First-principles data

compound, symmetry, case, method, remark, result
W3Mo5, "Cmm2, no. 35", +3.6% axial strain in the [100] direction, r2SCAN, -, "density of states within about 0.2 eV of the Fermi level 0.568 states/eV per atom; energy relative to the unstrained cell 23.00 meV/atom; uniaxial stress, positive in tension 13.31 GPa"
cubic ScN, -, -, PBE, -, density of states within about 0.2 eV of the Fermi level 0.022 states/eV per atom; shear modulus (Hill average) 156.1 GPa; Young's modulus (Hill average) 371.6 GPa; elastic constant C11 389.9 GPa; elastic constant C12 105.1 GPa; elastic constant C44 165.9 GPa
1T-PtSe2, "P-3m1, no. 164", lattice parameters set to PtS2 values, rev-vdW-DF2, -, density of states within about 0.2 eV of the Fermi level 0.296 states/eV per atom; mean Fermi velocity 4.951 10⁵ m/s
RuNb2N3, "I4/mmm, no. 139", -, PBEsol, -, density of states within about 0.2 eV of the Fermi level 0.501 states/eV per atom
Co3Pd, "Imm2, no. 44", -2% axial strain in the [100] direction, r2SCAN, -, density of states within about 0.2 eV of the Fermi level 0.791 states/eV per atom; mean Fermi velocity 3.691 10⁵ m/s; spin polarisation near the Fermi level -69.58 %; largest spin moment on one atom 1.928 μB
Rh2Cu3Al3, "P-6m2, no. 187", -, revTPSS, -, density of states within about 0.2 eV of the Fermi level 0.443 states/eV per atom
TiWS2Se2, "P-6m2, no. 187", -, LDA, -, density of states within about 0.2 eV of the Fermi level 0.415 states/eV per atom
Ni3In2Bi2, "C2/m, no. 12", "(010) in-plane biaxial strain of +2.4%, no out-of-plane cell relaxation", PBE, -, density of states within about 0.2 eV of the Fermi level 0.494 states/eV per atom
rutile VO2, P42/mnm, -, PBE, -, density of states within about 0.2 eV of the Fermi level 0.512 states/eV per atom; spin polarisation near the Fermi level 96.41 %
HfTaNb2N4, "P2/m, no. 10", at a pressure of 5 GPa, PBEsol, -, density of states within about 0.2 eV of the Fermi level 0.385 states/eV per atom
WMoN2, "P6_3/mmc, no. 194", +1.5% axial strain in the [0001] direction, PBEsol, -, "density of states within about 0.2 eV of the Fermi level 0.375 states/eV per atom; energy relative to the unstrained cell 4.591 meV/atom; uniaxial stress, positive in tension 10.07 GPa"
PdNi, "P-6m2, no. 187", under biaxial strain of +1.5% in the (10-10) plane, PBEsol, -, density of states within about 0.2 eV of the Fermi level 2.036 states/eV per atom; mean Fermi velocity 2.018 10⁵ m/s; spin polarisation near the Fermi level -82.55 %; largest spin moment on one atom 0.875 μB
Fe4Co3Ni, "I4/mmm, no. 139", -, rVV10, -, density of states within about 0.2 eV of the Fermi level 1.091 states/eV per atom; spin polarisation near the Fermi level -72.94 %; largest spin moment on one atom 2.708 μB
TaMoSSe3, "P3m1, no. 156", under biaxial strain of -0.5% in the (0001) plane, PBE+D3(BJ), -, "density of states within about 0.2 eV of the Fermi level 0.442 states/eV per atom; energy relative to the unstrained cell 0.781 meV/atom; mean in-plane stress, positive in tension -1.133 GPa"
B2 VRu, Pm-3m, +1% biaxial strain in the (001) plane, r2SCAN, -, "density of states within about 0.2 eV of the Fermi level 1.537 states/eV per atom; mean Fermi velocity 3.109 10⁵ m/s; energy relative to the unstrained cell 2.527 meV/atom; mean in-plane stress, positive in tension 2.997 GPa"
CoGa2, P4/mmm, on the lattice of AgGa2, r2SCAN, -, density of states within about 0.2 eV of the Fermi level 0.670 states/eV per atom; mean Fermi velocity 3.943 10⁵ m/s; spin polarisation near the Fermi level -44.72 %; largest spin moment on one atom 1.366 μB
NbWTe4, "P-6m2, no. 187", under biaxial strain of -2% in the (0001) plane, rev-vdW-DF2, -, "density of states within about 0.2 eV of the Fermi level 0.686 states/eV per atom; energy relative to the unstrained cell 9.492 meV/atom; mean in-plane stress, positive in tension -2.788 GPa"
BaCuO2, Cmmm, -, r2SCAN+rVV10, -, density of states within about 0.2 eV of the Fermi level 0.350 states/eV per atom
MgAl2CSi, "P3m1, no. 156", at a pressure of 3 GPa, LDA, -, density of states within about 0.2 eV of the Fermi level 0.181 states/eV per atom
TiPt2NiSi4, "Pm, no. 6", +1% axial strain in the [010] direction, LDA, -, density of states within about 0.2 eV of the Fermi level 0.572 states/eV per atom
MoB, I41/amd, "-2.4% biaxial strain in the (001) plane, other dimensions held", PBE, "doubtful: the average over energy may be far from the value at the Fermi level itself, and can even change the other way", density of states within about 0.2 eV of the Fermi level 0.297 states/eV per atom
CsRb, P4/mmm, +1% biaxial strain in the (100) plane, PBE, -, "density of states within about 0.2 eV of the Fermi level 0.988 states/eV per atom; mean Fermi velocity 4.590 10⁵ m/s; energy relative to the unstrained cell 0.378 meV/atom; mean in-plane stress, positive in tension 0.052 GPa"
Ag2CuAl, I-4m2, -, PBEsol, -, "density of states within about 0.2 eV of the Fermi level 0.311 states/eV per atom; mean Fermi velocity 10.09 10⁵ m/s; Drude plasma energy (along c) 7.361 eV; resistivity times mean free path, ρλ (mean over directions) 8.716 10⁻¹⁶ Ω m²; resistivity times mean free path, ρλ (in the basal plane) 8.218 10⁻¹⁶ Ω m²; resistivity times mean free path, ρλ (along c) 9.918 10⁻¹⁶ Ω m²"
B2 NiSi, Pm-3m, -, PBEsol, -, density of states within about 0.2 eV of the Fermi level 0.319 states/eV per atom; mean Fermi velocity 6.869 10⁵ m/s
TaNb2CN2, "P-6m2, no. 187", -, WC, -, density of states within about 0.2 eV of the Fermi level 0.405 states/eV per atom
Mg6AgSb, "Amm2, no. 38", -, LDA, -, density of states within about 0.2 eV of the Fermi level 0.358 states/eV per atom
MgBNi3, "Pm-3m, no. 221", -, revTPSS, -, density of states within about 0.2 eV of the Fermi level 0.740 states/eV per atom
PdTaNbS6, "Cm, no. 8", +1.5% axial strain in the [010] direction, vdW-DF2, -, density of states within about 0.2 eV of the Fermi level 0.128 states/eV per atom
LuPtSn, P-62m, +1% biaxial strain in the (0001) plane, r2SCAN, -, "density of states within about 0.2 eV of the Fermi level 0.320 states/eV per atom; energy relative to the unstrained cell 2.187 meV/atom; mean in-plane stress, positive in tension 1.608 GPa"
HfTa2TiSi4, Pmm2, -, PBE, -, density of states within about 0.2 eV of the Fermi level 0.458 states/eV per atom
NbCrSe2, "P-6m2, no. 187", under biaxial strain of +2% in the (10-10) plane, r2SCAN, not the ground state, density of states within about 0.2 eV of the Fermi level 0.384 states/eV per atom; mean Fermi velocity 3.194 10⁵ m/s; spin polarisation near the Fermi level 31.90 %; largest spin moment on one atom 3.931 μB
W2CoNi, "Pmmm, no. 47", "(001) in-plane biaxial strain of +2.25%, no out-of-plane cell relaxation", PBE, -, "density of states within about 0.2 eV of the Fermi level 0.781 states/eV per atom; mean Fermi velocity 3.548 10⁵ m/s; energy relative to the unstrained cell 24.95 meV/atom; mean in-plane stress, positive in tension 12.93 GPa"